First-principles data

- Ca2Co2Ge2N (C2/m): DFT (r2SCAN) plasma frequency ωp 1.99 eV, vF,rms 2.34 ×10⁵ m/s, product of resistivity and mean free path 33.1 ×10⁻¹⁶ Ω m², lowest plasma frequency ωp 1.23 eV, largest principal plasma frequency 2.39 eV, ρ0λ along the best axis 23.9 ×10⁻¹⁶ Ω m²
- sodium barium protactinium oxide NaBaPaO4 (Imma): DFT (r2SCAN) formation energy from the elements -3.19 eV/atom
- Y6PtAu5 intermetallic (Immm): DFT (r2SCAN) formation energy from the elements -0.98 eV/atom
- ZnTeO4 (P2/c): DFT (r2SCAN) occupation n_2p per O atom 5.1, occupied O 2p band center relative to the valence band maximum -2.90 eV